Calculated properties

GaScZnO4 (No. 160), neutral Ga vacancy, calculated in a cell of 28 atoms | PBEsol | net spin moment of the cell: 3.001 μB | largest spin moment on one atom: 0.288 μB
BTO (BaTiO3) (No. 6), neutral Ti vacancy, calculated in a cell of 30 atoms | PBE (remark: doubtful) | net spin moment of the cell: 4 μB | largest spin moment on one atom: 0.435 μB
Al2GaIn3N6 (No. 156), neutral N vacancy (site 2 of 6), calculated in a cell of 36 atoms | PBEsol (remark: doubtful) | net spin moment of the cell: 0.125 μB | largest spin moment on one atom: 0.007 μB
Hf3ZrO8 (Pmm2), neutral Hf vacancy (site 1 of 2), 24-atom cell | PBEsol (remark: doubtful) | net spin moment of the cell: 1.914 μB | largest spin moment on one atom: 0.420 μB
copper(I) oxide (Cu2O) (No. 224), Cu-site Mn, 1 out of 32 | r2SCAN (remark: doubtful: the moment doesn't fit the electron count, so bands are partly filled on this k-mesh) | net spin moment of the cell: 4.25 μB | largest spin moment on one atom: 3.475 μB
AlInScN3 (No. 156), neutral Al vacancy, calculated in a cell of 24 atoms | PBE (remark: doubtful: the moment doesn't fit the electron count, so bands are partly filled on this k-mesh) | net spin moment of the cell: 1.555 μB | largest spin moment on one atom: 0.519 μB
Zn5CdS6 (No. 156), neutral Zn vacancy (site 3 of 5), calculated in a cell of 36 atoms | PBEsol (remark: doubtful: the moment doesn't fit the electron count, so bands are partly filled on this k-mesh) | net spin moment of the cell: 0.704 μB | largest spin moment on one atom: 0.070 μB
calcite-type chromium borate, neutral O self-interstitial, calculated in a cell of 40 atoms | PBEsol | net spin moment of the cell: 24 μB | largest spin moment on one atom: 2.837 μB
α-aluminum oxide (No. 167), Al-site W, 1 out of 16 | mBJ | net spin moment of the cell: 3 μB | largest spin moment on one atom: 2.724 μB
ordered Al0.75Ga0.25P (No. 215), Ga-site Ge, 1 out of 4 | MS2 (remark: doubtful: the moment doesn't fit the electron count, so bands are partly filled on this k-mesh) | net spin moment of the cell: 0.704 μB | largest spin moment on one atom: 0.076 μB
ordered Sn0.5Ge0.5Si2N4 (No. 160), neutral N vacancy (next to 1 Ge and 3 Si), calculated in a cell of 28 atoms | WC (remark: doubtful) | net spin moment of the cell: 0.141 μB | largest spin moment on one atom: 0.011 μB
Hf2ThO6 (No. 162), O-site N, doped with 16.7% nitrogen | r2SCAN | net spin moment of the cell: 1 μB | largest spin moment on one atom: 0.661 μB
TiSiO4 (F-43m), neutral Ti vacancy, 24-atom cell | PBEsol | net spin moment of the cell: 4 μB | largest spin moment on one atom: 0.617 μB
orthorhombic lanthanum tantalate, neutral La vacancy, calculated in a cell of 24 atoms | PBE | net spin moment of the cell: 1 μB | largest spin moment on one atom: 0.460 μB
Al2AsBi (No. 156), neutral As on the Al site (next to 1 As and 3 Bi), calculated in a cell of 36 atoms | r2SCAN (remark: doubtful) | net spin moment of the cell: 0.247 μB | largest spin moment on one atom: 0.038 μB
KSbSe2 (No. 13), Se-site Bi (site 2 of 2), 1 out of 16 | LDA | net spin moment of the cell: 1 μB | largest spin moment on one atom: 0.737 μB